DFT results

| Formula | System | Functional | d(I–Si) at the transition state for the bond being cleaved [Å] | Rigid-slab imaginary frequency at the first-order saddle point, given as a positive number [cm⁻¹] | net Bader charge on the adsorbate in the activated complex [e] | Zero-point energy correction to the forward activation energy [eV] |
|---|---|---|---|---|---|---|
| SiH2I2* → SiH2I* + I* step on a CoSi(100) slab with Co/Si termination and 2.6 acac per nm² already adsorbed | 1.56 nm² cell, acac: acetylacetonate | rev-vdW-DF2 | 3.36 | 53 | -0.44 | -0.01 |